First-principles data

vacant O site near the amorphous HfO2/monolayer WSe2 interface, d = 4.6 Å from interface 1 into a-HfO2, local coordination 4 × Hf by HSE06+D3(BJ) (remark: one site in one model; this method missed its lab check) -> a_iso (177Hf, atom with the most spin, q = +1) 141.4 MHz